Relaxed structures from a DFT study of Hf on Y's site next to interstitial H in Y2O3 (Ia-3)

They can include metastable forms and reference structures, such as a clean host or a free molecule. Learned potentials proposed many of the starting structures, and made any amorphous part.

A periodic cell (HHfO96Y63, charge +2), relaxed in HSE06:
161
Lattice="0 -10.5872 -10.5872 10.5872 0 10.5872 -10.5872 -10.5872 0" pbc="T T T"
O -1.595 -11.849 -9.445
O -4.152 -14.29 -9.248
O -6.544 -17.021 -8.968
Y -4.973 -15.914 -7.969
Y -2.622 -13.154 -8.036
Y -7.945 -18.53 -7.941
Y -0.326 -10.572 -7.94
O -6.486 -14.701 -6.873
O -4.042 -11.788 -6.896
O 1.286 -9.426 -6.901
O -6.415 -19.536 -6.57
O -1.182 -12.211 -6.58
O -4.028 -17.364 -6.473
O -8.969 -17.149 -6.451
O -1.594 -9.327 -6.451
O -3.494 -14.592 -6.21
H -2.898 -14.148 -5.568
Y -5.392 -13.156 -5.605
Y 0.003 -7.935 -5.635
Y -7.94 -15.535 -5.288
Y -2.651 -10.93 -5.298
Y 2.652 -10.241 -5.294
Hf -2.587 -16.412 -5.221
Y 0.015 -13.231 -4.973
Y -5.307 -18.54 -4.94
O -1.748 -14.721 -4.294
O 1.595 -11.863 -4.16
O -3.689 -19.889 -4.131
O -1.244 -17.474 -4.079
O -6.861 -17.143 -4.132
O -3.694 -9.326 -4.137
O -6.467 -14.259 -4.013
O -4.136 -12.204 -4.032
O 1.166 -8.987 -4.026
O -1.159 -6.902 -4.021
O -3.937 -16.988 -3.764
O -9.316 -14.728 -3.692
O 1.217 -14.72 -3.706
O -1.276 -11.799 -3.706
O 4.033 -9.421 -3.697
Y 2.638 -13.237 -2.65
Y 0.34 -10.591 -2.655
Y -2.648 -7.941 -2.652
Y -2.663 -18.57 -2.6
Y -5.645 -15.86 -2.641
Y -0.347 -15.892 -2.633
Y -7.955 -13.231 -2.635
Y -2.677 -13.229 -2.631
Y -4.954 -10.581 -2.644
Y 5.632 -10.604 -2.646
Y 2.646 -7.94 -2.644
Y -0.348 -5.296 -2.649
O -1.278 -20.01 -1.607
O 1.253 -17.027 -1.618
O -4.022 -14.732 -1.609
O 4.019 -11.758 -1.609
O -6.563 -11.747 -1.602
O -1.273 -9.439 -1.608
O 1.272 -6.456 -1.604
O -1.153 -14.287 -1.324
O -9.43 -12.187 -1.266
O 1.153 -12.191 -1.28
O -4.138 -8.992 -1.266
O 6.446 -8.982 -1.27
O 4.151 -6.892 -1.279
O -1.161 -3.696 -1.26
O -1.604 -17.159 -1.181
O -6.895 -14.617 -1.163
O 3.679 -14.61 -1.162
O -3.681 -11.868 -1.171
O 1.605 -9.32 -1.169
O -1.613 -6.568 -1.151
O 6.89 -11.86 -1.142
Y 0.003 -7.94 -0.353
Y 0.005 -18.532 -0.338
Y -5.299 -13.236 -0.34
Y 5.28 -13.237 -0.342
Y 2.642 -16.223 -0.008
Y -2.651 -15.543 0.005
Y -7.936 -10.926 0.001
Y 2.642 -10.933 -0.008
Y -2.642 -10.244 -0.006
Y 7.933 -10.235 0.002
Y 2.644 -5.642 0
Y -2.642 -4.957 -0.004
Y 0 -13.235 0.334
Y -5.294 -7.951 0.335
Y 0.022 -2.651 0.336
Y 5.286 -7.935 0.353
O 1.61 -14.61 1.156
O -1.601 -11.857 1.15
O -6.889 -9.309 1.158
O 3.682 -9.315 1.158
O -3.694 -6.568 1.188
O 6.904 -6.569 1.154
O 1.6 -4.028 1.166
O 1.171 -17.483 1.266
O -4.13 -14.281 1.265
O -6.445 -12.186 1.268
O 4.133 -12.188 1.272
O -1.164 -8.968 1.278
O 9.434 -8.987 1.271
O 1.137 -6.888 1.279
O -1.264 -14.724 1.583
O 1.269 -11.754 1.6
O -4.011 -9.412 1.62
O 6.564 -9.437 1.609
O 4.019 -6.453 1.602
O -1.283 -4.127 1.616
O 1.274 -1.158 1.603
Y 0.348 -15.88 2.647
Y -2.646 -13.239 2.645
Y 2.641 -13.234 2.629
Y -5.631 -10.591 2.647
Y -0.347 -10.6 2.641
Y 4.937 -10.574 2.638
Y -2.636 -7.961 2.627
Y 2.645 -7.933 2.639
Y 5.642 -5.294 2.649
Y 2.661 -2.641 2.645
Y 7.943 -7.938 2.653
Y 0.346 -5.268 2.65
O -4.017 -11.746 3.688
O 1.26 -9.423 3.689
O 9.323 -6.453 3.689
O 4.024 -4.136 3.691
O -1.33 -6.388 3.813
O 1.183 -14.279 4.022
O -1.155 -12.188 4.023
O 4.125 -8.98 4.023
O 6.455 -6.901 4.023
O 1.166 -3.68 4.016
O 3.659 -11.841 4.139
O -1.608 -9.3 4.131
O 1.578 -6.56 4.13
O 6.9 -4.023 4.132
O 3.698 -1.258 4.131
Y 0.031 -7.97 4.932
Y 5.296 -2.649 4.948
Y -2.646 -10.937 5.296
Y 2.636 -10.226 5.3
Y 7.941 -5.638 5.295
Y 2.649 -4.948 5.29
Y 0.001 -13.235 5.64
Y 5.292 -7.936 5.637
O 1.603 -11.848 6.459
O 3.681 -6.563 6.453
O 8.983 -4.022 6.458
O 1.134 -8.958 6.568
O 4.119 -3.69 6.563
O 6.454 -1.603 6.568
O -1.271 -11.746 6.903
O 4.015 -9.428 6.901
O 6.56 -6.452 6.901
Y 0.344 -10.592 7.944
Y 2.653 -7.939 7.945
Y 4.946 -5.292 7.939
Y 7.942 -2.65 7.946
O 6.558 -4.138 9.012
O 4.128 -6.896 9.324
O 1.6 -9.311 9.43

A periodic cell (HHfO96Y63), relaxed in HSE06:
161
Lattice="0 -10.5872 -10.5872 10.5872 0 10.5872 -10.5872 -10.5872 0" pbc="T T T"
O -1.598 -11.86 -9.436
O -4.136 -14.276 -9.317
O -6.557 -17.038 -9.002
Y -7.938 -18.537 -7.968
Y -4.961 -15.876 -7.93
Y -2.649 -13.232 -7.943
Y -0.34 -10.564 -7.928
O -4.033 -11.749 -6.897
O 1.283 -9.415 -6.899
O -6.578 -14.734 -6.85
O -6.438 -19.575 -6.581
O -4.124 -17.479 -6.567
O -8.927 -17.129 -6.578
O -1.156 -12.188 -6.567
O -3.698 -14.605 -6.443
O -1.593 -9.305 -6.444
Y -5.315 -13.228 -5.64
Y 0.071 -7.848 -5.575
Y -2.643 -16.225 -5.295
Y -2.637 -10.922 -5.302
Y 2.648 -10.247 -5.295
Y -8.042 -15.588 -5.221
Y -5.282 -18.527 -4.956
Y -0.001 -13.232 -4.945
O -6.794 -17.095 -4.166
O -3.682 -19.905 -4.134
O -1.608 -14.612 -4.131
O 1.612 -11.88 -4.14
O -3.715 -9.333 -4.134
H 1.19 -6.439 -4.094
O -1.15 -17.49 -4.022
O -4.134 -12.205 -4.028
O 1.142 -9.068 -4.039
O -1.289 -6.947 -4.032
O -6.561 -14.144 -3.95
O -4.003 -17.023 -3.677
O 1.266 -14.727 -3.685
O -1.278 -11.755 -3.686
O 4.008 -9.388 -3.701
O -9.276 -14.525 -3.51
Y 2.538 -7.829 -2.755
Y -5.645 -15.874 -2.66
Y -2.648 -13.234 -2.653
Y -4.952 -10.595 -2.673
Y 5.624 -10.573 -2.653
Y -0.289 -5.374 -2.71
Y -2.645 -18.529 -2.649
Y -0.349 -15.882 -2.647
Hf -7.937 -13.218 -2.643
Y 2.644 -13.234 -2.646
Y 0.343 -10.593 -2.643
Y -2.675 -7.947 -2.637
O -6.618 -11.82 -1.714
O -1.261 -20.032 -1.608
O 1.267 -17.051 -1.617
O -4.054 -14.719 -1.598
O 4.022 -11.743 -1.607
O -1.288 -9.442 -1.595
O 1.248 -6.441 -1.501
O -1.169 -14.274 -1.271
O -9.334 -12.295 -1.321
O 1.161 -12.196 -1.265
O -4.165 -9.011 -1.267
O 6.45 -8.978 -1.274
O 4.122 -6.837 -1.288
O -1.153 -3.694 -1.279
O -1.607 -17.153 -1.157
O 3.688 -14.609 -1.157
O -7.022 -14.534 -1.242
O -3.728 -11.865 -1.155
O 6.901 -11.857 -1.169
O 1.598 -9.297 -1.184
O -1.602 -6.572 -1.175
Y -0.005 -18.532 -0.352
Y -5.299 -13.244 -0.363
Y 5.295 -13.232 -0.348
Y -0.005 -7.95 -0.333
Y 2.646 -16.229 -0.006
Y -2.651 -15.536 0.002
Y -7.929 -10.952 -0.002
Y 2.642 -10.918 -0.012
Y -2.658 -10.248 0.003
Y 7.935 -10.242 0.003
Y 2.626 -5.636 0.012
Y -2.635 -4.952 -0.017
Y 0.001 -13.232 0.349
Y -5.289 -7.936 0.342
Y 5.284 -7.928 0.329
Y -0.003 -2.674 0.338
O -6.884 -9.337 1.127
O 1.157 -17.489 1.234
O 1.605 -14.61 1.166
O -6.453 -12.196 1.238
O -1.61 -11.861 1.16
O 3.688 -9.31 1.155
O -3.682 -6.562 1.156
O 6.895 -6.56 1.158
O 1.606 -4.022 1.174
O -4.148 -14.27 1.261
O 4.128 -12.196 1.271
O -1.164 -8.992 1.277
O 9.426 -8.98 1.268
O 1.157 -6.903 1.297
O -1.277 -14.72 1.596
O 1.269 -11.748 1.608
O -4.022 -9.424 1.608
O 6.561 -9.421 1.602
O 4.022 -6.449 1.604
O -1.263 -4.135 1.601
O 1.273 -1.149 1.571
Y 0.353 -15.887 2.632
Y -5.634 -10.587 2.641
Y -0.346 -10.589 2.647
Y 4.946 -10.585 2.636
Y -2.647 -7.936 2.645
Y 5.64 -5.296 2.647
Y 2.642 -2.645 2.649
Y -2.643 -13.239 2.652
Y 2.647 -13.249 2.662
Y 2.647 -7.939 2.65
Y 7.957 -7.941 2.663
Y 0.346 -5.296 2.657
O -4.017 -11.743 3.687
O 1.274 -9.437 3.698
O -1.265 -6.454 3.693
O 9.33 -6.433 3.699
O 4.02 -4.132 3.683
O -1.149 -12.191 4.036
O 4.133 -8.987 4.028
O 6.45 -6.898 4.023
O 1.159 -3.684 4.025
O 1.139 -14.285 4.072
O 3.68 -11.852 4.128
O -1.604 -9.318 4.138
O 1.605 -6.566 4.145
O 6.891 -4.02 4.132
O 3.695 -1.273 4.12
Y -0.001 -7.947 4.949
Y 5.295 -2.645 4.946
Y -2.644 -10.934 5.296
Y 2.67 -10.235 5.293
Y 7.929 -5.648 5.298
Y 2.643 -4.942 5.295
Y 5.29 -7.934 5.642
Y 0.008 -13.214 5.669
O 9.032 -4.034 6.429
O 3.67 -6.565 6.453
O 1.743 -11.885 6.552
O 1.151 -9.018 6.567
O 4.133 -3.686 6.56
O 6.463 -1.603 6.562
O -1.233 -11.743 6.9
O 4.021 -9.421 6.902
O 6.526 -6.453 6.901
Y 2.646 -7.938 7.94
Y 4.937 -5.29 7.939
Y 7.954 -2.662 7.945
Y 0.368 -10.589 7.955
O 6.565 -4.133 8.973
O 4.128 -6.903 9.311
O 1.603 -9.348 9.43

A periodic cell (HHfO96Y63, charge +2), relaxed in DD-r2SCAN (26.7% exact exchange):
161
Lattice="0 -10.5661 -10.5661 10.5661 0 10.5661 -10.5661 -10.5661 0" pbc="T T T"
O -1.591 -11.824 -9.426
O -4.145 -14.26 -9.231
O -6.531 -16.987 -8.948
Y -2.621 -13.128 -8.021
Y -7.929 -18.493 -7.925
Y -4.963 -15.879 -7.948
Y -0.325 -10.553 -7.924
O -6.476 -14.672 -6.858
O -4.036 -11.768 -6.881
O 1.282 -9.408 -6.887
O -6.402 -19.496 -6.556
O -1.184 -12.19 -6.565
O -4.017 -17.327 -6.456
O -8.952 -17.115 -6.437
O -1.591 -9.31 -6.437
O -3.494 -14.567 -6.203
H -2.908 -14.107 -5.576
Y -5.384 -13.13 -5.592
Y 0.003 -7.92 -5.622
Y -7.926 -15.506 -5.276
Y -2.646 -10.907 -5.287
Y 2.647 -10.222 -5.283
Hf -2.582 -16.373 -5.209
Y 0.013 -13.206 -4.964
Y -5.295 -18.501 -4.932
O -1.744 -14.693 -4.283
O 1.591 -11.84 -4.151
O -3.682 -19.848 -4.122
O -1.245 -17.437 -4.072
O -6.848 -17.109 -4.124
O -3.687 -9.308 -4.127
O -6.454 -14.231 -4.004
O -4.126 -12.183 -4.025
O 1.163 -8.968 -4.017
O -1.157 -6.889 -4.012
O -3.928 -16.949 -3.757
O -9.298 -14.698 -3.682
O 1.214 -14.691 -3.699
O -1.274 -11.776 -3.698
O 4.025 -9.401 -3.689
Y -2.658 -18.53 -2.595
Y -0.345 -15.86 -2.629
Y -5.631 -15.829 -2.636
Y -7.94 -13.205 -2.628
Y -2.669 -13.205 -2.626
Y 2.631 -13.21 -2.645
Y -4.946 -10.561 -2.637
Y 0.336 -10.571 -2.65
Y 5.618 -10.582 -2.64
Y -2.644 -7.925 -2.646
Y 2.64 -7.924 -2.638
Y -0.346 -5.286 -2.642
O -1.276 -19.969 -1.604
O 1.251 -16.994 -1.614
O -4.014 -14.703 -1.605
O -6.55 -11.725 -1.599
O 4.01 -11.734 -1.606
O -1.271 -9.421 -1.604
O 1.269 -6.443 -1.6
O -1.15 -14.259 -1.319
O -9.412 -12.163 -1.262
O 1.15 -12.167 -1.277
O -4.131 -8.973 -1.262
O 6.432 -8.963 -1.267
O 4.142 -6.879 -1.276
O -1.16 -3.688 -1.256
O -1.602 -17.123 -1.179
O -6.882 -14.588 -1.159
O 3.67 -14.581 -1.16
O -3.674 -11.845 -1.169
O 1.601 -9.302 -1.166
O 6.876 -11.836 -1.139
O -1.611 -6.556 -1.148
Y 0.002 -7.925 -0.35
Y 0.005 -18.494 -0.334
Y -5.288 -13.21 -0.337
Y 5.268 -13.211 -0.339
Y 2.637 -16.189 -0.006
Y -2.645 -15.514 0.006
Y -7.92 -10.903 0.002
Y 2.636 -10.909 -0.007
Y -2.638 -10.225 -0.004
Y 7.917 -10.215 0.002
Y 2.638 -5.629 0.001
Y -2.639 -4.949 -0.003
Y -0.001 -13.209 0.332
Y -5.283 -7.933 0.335
Y 0.02 -2.646 0.334
Y 5.275 -7.92 0.352
O -1.599 -11.833 1.149
O 1.606 -14.581 1.154
O -6.876 -9.29 1.156
O 3.673 -9.297 1.157
O -3.686 -6.553 1.189
O 6.89 -6.557 1.152
O 1.596 -4.021 1.165
O 1.168 -17.448 1.265
O -4.122 -14.252 1.263
O -6.432 -12.162 1.266
O 4.124 -12.165 1.27
O 9.415 -8.969 1.269
O -1.162 -8.949 1.276
O 1.133 -6.875 1.278
O -1.261 -14.694 1.582
O 1.265 -11.73 1.598
O -4.004 -9.391 1.619
O 6.55 -9.419 1.608
O 4.011 -6.441 1.6
O -1.283 -4.119 1.614
O 1.271 -1.157 1.602
Y 0.344 -15.848 2.643
Y -2.641 -13.212 2.642
Y 2.634 -13.208 2.625
Y -5.618 -10.569 2.643
Y -0.345 -10.578 2.637
Y 4.928 -10.554 2.634
Y -2.631 -7.941 2.625
Y 2.638 -7.918 2.635
Y 7.927 -7.923 2.648
Y 0.341 -5.258 2.646
Y 5.628 -5.283 2.645
Y 2.655 -2.636 2.64
O -4.009 -11.722 3.682
O 1.257 -9.403 3.683
O 9.304 -6.44 3.682
O 4.015 -4.128 3.684
O -1.33 -6.369 3.809
O 1.179 -14.25 4.016
O -1.153 -12.163 4.017
O 4.115 -8.961 4.016
O 6.441 -6.888 4.016
O 1.163 -3.672 4.008
O 3.649 -11.817 4.131
O -1.605 -9.279 4.125
O 1.573 -6.546 4.123
O 6.886 -4.016 4.125
O 3.69 -1.256 4.123
Y 0.029 -7.952 4.927
Y 5.286 -2.643 4.941
Y -2.641 -10.913 5.286
Y 2.629 -10.207 5.291
Y 7.924 -5.626 5.285
Y 2.643 -4.94 5.28
Y 0.001 -13.208 5.628
Y 5.28 -7.92 5.625
O 1.6 -11.824 6.447
O 3.672 -6.55 6.441
O 8.964 -4.014 6.446
O 1.131 -8.939 6.558
O 4.11 -3.682 6.55
O 6.44 -1.599 6.555
O -1.269 -11.723 6.891
O 4.007 -9.411 6.888
O 6.547 -6.44 6.888
Y 0.341 -10.57 7.93
Y 2.647 -7.924 7.931
Y 4.937 -5.281 7.924
Y 7.925 -2.644 7.931
O 6.544 -4.129 8.993
O 4.12 -6.881 9.307
O 1.597 -9.293 9.413

A periodic cell (HHfO96Y63), relaxed in DD-r2SCAN (26.7% exact exchange):
161
Lattice="0 -10.5661 -10.5661 10.5661 0 10.5661 -10.5661 -10.5661 0" pbc="T T T"
O -1.593 -11.837 -9.417
O -4.127 -14.248 -9.297
O -6.543 -17.004 -8.983
Y -7.921 -18.501 -7.951
Y -4.952 -15.846 -7.913
Y -2.642 -13.206 -7.926
Y -0.336 -10.544 -7.911
O -4.025 -11.726 -6.881
O 1.281 -9.397 -6.885
O -6.565 -14.707 -6.833
O -6.424 -19.536 -6.566
O -4.115 -17.445 -6.553
O -8.907 -17.095 -6.566
O -1.153 -12.165 -6.553
O -3.689 -14.576 -6.429
O -1.587 -9.286 -6.429
Y -5.304 -13.202 -5.624
Y 0.071 -7.834 -5.562
Y -2.636 -16.191 -5.284
Y -2.631 -10.899 -5.29
Y 2.644 -10.228 -5.283
Y -8.024 -15.558 -5.21
Y -5.271 -18.49 -4.947
Y -0.001 -13.206 -4.936
O -6.779 -17.062 -4.156
O -3.674 -19.866 -4.124
O -1.604 -14.584 -4.121
O 1.61 -11.857 -4.13
O -3.707 -9.315 -4.125
H 1.186 -6.422 -4.087
O -1.147 -17.456 -4.013
O -4.125 -12.183 -4.018
O 1.141 -9.05 -4.03
O -1.287 -6.934 -4.023
O -6.55 -14.115 -3.94
O -3.994 -16.989 -3.668
O 1.264 -14.698 -3.676
O -1.275 -11.731 -3.677
O 4.001 -9.369 -3.69
O -9.256 -14.493 -3.499
Y -5.631 -15.841 -2.655
Y -4.944 -10.576 -2.665
Y 2.536 -7.816 -2.746
Y -0.287 -5.362 -2.703
Y -2.638 -18.493 -2.642
Y -0.346 -15.851 -2.64
Hf -7.921 -13.192 -2.636
Y -2.642 -13.208 -2.646
Y 2.64 -13.208 -2.639
Y 0.341 -10.572 -2.637
Y 5.612 -10.553 -2.646
Y -2.67 -7.932 -2.63
O -6.605 -11.8 -1.71
O -1.258 -19.993 -1.604
O 1.265 -17.018 -1.613
O -4.045 -14.69 -1.594
O 4.016 -11.72 -1.603
O -1.283 -9.424 -1.59
O 1.247 -6.428 -1.497
O -1.166 -14.246 -1.266
O -9.311 -12.272 -1.318
O 1.159 -12.172 -1.261
O -4.156 -8.995 -1.263
O 6.438 -8.96 -1.27
O 4.114 -6.825 -1.286
O -1.149 -3.688 -1.277
O -1.603 -17.119 -1.153
O 3.681 -14.581 -1.153
O -7.008 -14.505 -1.241
O -3.72 -11.843 -1.151
O 6.889 -11.833 -1.166
O 1.598 -9.278 -1.181
O -1.599 -6.559 -1.172
Y -5.289 -13.219 -0.359
Y -0.004 -18.496 -0.348
Y 5.285 -13.206 -0.345
Y -0.004 -7.934 -0.329
Y 2.641 -16.196 -0.005
Y -2.645 -15.507 0.003
Y -7.911 -10.929 -0.002
Y 2.638 -10.895 -0.011
Y -2.651 -10.231 0.005
Y 7.92 -10.224 0.004
Y 2.622 -5.622 0.012
Y -2.629 -4.944 -0.015
Y 0.002 -13.206 0.347
Y -5.277 -7.92 0.341
Y 5.274 -7.913 0.328
Y -0.001 -2.669 0.335
O -6.868 -9.319 1.125
O 1.156 -17.456 1.232
O 1.604 -14.581 1.165
O -6.439 -12.173 1.237
O -1.606 -11.838 1.16
O 3.681 -9.292 1.155
O -3.674 -6.549 1.155
O 6.882 -6.548 1.157
O 1.605 -4.013 1.173
O -4.139 -14.243 1.26
O 4.121 -12.173 1.269
O -1.161 -8.975 1.275
O 9.408 -8.963 1.266
O 1.155 -6.89 1.295
O -1.273 -14.692 1.594
O 1.268 -11.725 1.607
O -4.013 -9.406 1.606
O 6.548 -9.403 1.6
O 4.015 -6.436 1.601
O -1.26 -4.127 1.598
O 1.271 -1.147 1.568
Y 0.352 -15.856 2.628
Y -2.636 -13.214 2.648
Y -5.619 -10.566 2.636
Y -0.343 -10.568 2.643
Y 4.939 -10.565 2.632
Y -2.64 -7.921 2.641
Y 2.643 -7.924 2.646
Y 5.627 -5.286 2.644
Y 2.638 -2.639 2.645
Y 2.643 -13.223 2.658
Y 7.942 -7.925 2.659
Y 0.345 -5.286 2.653
O -4.008 -11.721 3.68
O 1.272 -9.419 3.692
O -1.261 -6.442 3.687
O 9.312 -6.42 3.692
O 4.012 -4.124 3.676
O -1.145 -12.167 4.029
O 4.126 -8.97 4.022
O 6.437 -6.886 4.017
O 1.157 -3.676 4.018
O 1.138 -14.256 4.065
O 3.673 -11.83 4.122
O -1.6 -9.3 4.131
O 1.603 -6.554 4.139
O 6.878 -4.012 4.126
O 3.688 -1.27 4.113
Y 0.001 -7.932 4.942
Y 5.285 -2.64 4.939
Y -2.638 -10.911 5.287
Y 2.665 -10.218 5.285
Y 7.913 -5.636 5.289
Y 2.639 -4.935 5.286
Y 5.279 -7.919 5.63
Y 0.011 -13.187 5.657
O 3.663 -6.553 6.441
O 9.016 -4.026 6.417
O 1.742 -11.863 6.543
O 4.126 -3.679 6.548
O 6.451 -1.601 6.55
O 1.149 -9.001 6.555
O -1.23 -11.72 6.888
O 4.013 -9.404 6.891
O 6.514 -6.441 6.889
Y 0.367 -10.57 7.942
Y 2.641 -7.923 7.925
Y 4.929 -5.28 7.925
Y 7.94 -2.658 7.929
O 6.553 -4.126 8.956
O 4.12 -6.89 9.294
O 1.602 -9.331 9.412

A periodic cell (HHfO96Y63, charge +2), relaxed in r2SCAN:
161
Lattice="0 -10.6089 -10.6089 10.6089 0 10.6089 -10.6089 -10.6089 0" pbc="T T T"
O -1.598 -11.874 -9.466
O -4.164 -14.318 -9.267
O -6.559 -17.053 -8.984
Y -2.631 -13.181 -8.053
Y -7.961 -18.567 -7.957
Y -4.982 -15.943 -7.978
Y -0.325 -10.595 -7.956
O -6.505 -14.732 -6.886
O -4.05 -11.812 -6.909
O 1.29 -9.448 -6.915
O -6.426 -19.575 -6.585
O -1.184 -12.238 -6.595
O -4.035 -17.399 -6.483
O -8.988 -17.186 -6.461
O -1.598 -9.345 -6.461
O -3.51 -14.627 -6.229
H -2.913 -14.171 -5.59
Y -5.405 -13.184 -5.614
Y 0.003 -7.952 -5.643
Y -7.957 -15.569 -5.298
Y -2.657 -10.95 -5.308
Y 2.657 -10.264 -5.304
Hf -2.592 -16.441 -5.23
Y -5.316 -18.576 -4.953
Y 0.012 -13.26 -4.985
O -1.753 -14.75 -4.304
O 1.598 -11.89 -4.171
O -3.697 -19.928 -4.141
O -1.248 -17.507 -4.087
O -6.876 -17.18 -4.143
O -3.702 -9.343 -4.146
O -6.478 -14.289 -4.018
O -4.147 -12.231 -4.038
O 1.166 -9.005 -4.032
O -1.16 -6.917 -4.026
O -3.943 -17.016 -3.771
O -9.334 -14.76 -3.697
O 1.221 -14.753 -3.714
O -1.281 -11.822 -3.713
O 4.039 -9.442 -3.704
Y 2.642 -13.264 -2.655
Y 0.336 -10.613 -2.661
Y 5.64 -10.625 -2.651
Y -2.655 -7.957 -2.657
Y -0.347 -5.307 -2.653
Y -2.67 -18.606 -2.605
Y -5.653 -15.894 -2.647
Y -0.346 -15.925 -2.64
Y -7.972 -13.258 -2.639
Y -2.682 -13.258 -2.637
Y -4.967 -10.604 -2.648
Y 2.651 -7.956 -2.649
O -1.283 -20.052 -1.611
O 1.257 -17.06 -1.62
O -4.028 -14.765 -1.612
O -6.579 -11.77 -1.605
O 4.024 -11.78 -1.613
O -1.278 -9.461 -1.611
O 1.276 -6.468 -1.607
O -1.152 -14.316 -1.328
O -9.452 -12.212 -1.269
O 1.152 -12.216 -1.285
O -4.149 -9.01 -1.269
O 6.456 -9 -1.274
O 4.161 -6.906 -1.283
O -1.162 -3.703 -1.263
O -1.608 -17.195 -1.181
O -6.91 -14.646 -1.162
O 3.685 -14.638 -1.162
O -3.689 -11.895 -1.171
O 1.607 -9.337 -1.169
O -1.617 -6.584 -1.151
O 6.904 -11.886 -1.142
Y 0.002 -7.957 -0.351
Y 0.005 -18.569 -0.335
Y -5.31 -13.264 -0.338
Y 5.29 -13.264 -0.339
Y 2.648 -16.253 -0.006
Y -2.656 -15.578 0.005
Y 2.647 -10.952 -0.007
Y -7.952 -10.946 0.002
Y -2.649 -10.268 -0.004
Y 7.948 -10.258 0.002
Y 2.649 -5.651 0.001
Y -2.649 -4.97 -0.003
Y -0.001 -13.262 0.332
Y -5.304 -7.965 0.336
Y 0.021 -2.657 0.335
Y 5.296 -7.951 0.352
O 1.612 -14.638 1.157
O -1.605 -11.883 1.152
O -6.904 -9.325 1.159
O 3.688 -9.333 1.16
O -3.7 -6.582 1.191
O 6.918 -6.585 1.155
O 1.603 -4.036 1.167
O 1.171 -17.519 1.272
O -4.141 -14.31 1.27
O -6.457 -12.211 1.273
O 4.143 -12.213 1.277
O -1.165 -8.985 1.283
O 9.455 -9.005 1.276
O 1.136 -6.902 1.285
O -1.268 -14.756 1.587
O 1.272 -11.776 1.604
O 6.578 -9.458 1.614
O -4.018 -9.432 1.626
O 4.025 -6.464 1.607
O -1.289 -4.138 1.621
O 1.278 -1.159 1.608
Y 2.645 -13.261 2.636
Y -0.345 -10.621 2.648
Y 4.949 -10.596 2.645
Y -2.642 -7.974 2.636
Y 2.649 -7.949 2.646
Y 0.345 -15.912 2.654
Y -2.651 -13.266 2.652
Y -5.64 -10.612 2.653
Y 7.959 -7.955 2.659
Y 0.341 -5.28 2.657
Y 5.65 -5.305 2.656
Y 2.666 -2.647 2.651
O -4.024 -11.768 3.696
O 1.264 -9.443 3.698
O 9.34 -6.464 3.697
O 4.03 -4.147 3.699
O -1.336 -6.394 3.824
O 1.182 -14.308 4.03
O -1.156 -12.213 4.031
O 4.134 -8.997 4.031
O 6.465 -6.916 4.03
O 1.166 -3.687 4.023
O 3.664 -11.866 4.15
O -1.612 -9.317 4.143
O 1.581 -6.574 4.142
O 6.914 -4.03 4.143
O 3.705 -1.263 4.142
Y 0.029 -7.985 4.946
Y 5.307 -2.654 4.961
Y -2.651 -10.957 5.308
Y 2.64 -10.249 5.312
Y 7.957 -5.648 5.307
Y 2.653 -4.96 5.301
Y 5.302 -7.952 5.647
Y 0.001 -13.262 5.65
O 1.606 -11.874 6.472
O 3.687 -6.578 6.465
O 9 -4.029 6.47
O 1.133 -8.975 6.586
O 4.129 -3.697 6.579
O 6.464 -1.606 6.583
O -1.276 -11.768 6.919
O 4.021 -9.45 6.917
O 6.575 -6.464 6.916
Y 0.341 -10.613 7.962
Y 2.658 -7.955 7.963
Y 4.958 -5.302 7.956
Y 7.957 -2.655 7.964
O 6.572 -4.148 9.03
O 4.138 -6.909 9.343
O 1.603 -9.329 9.453
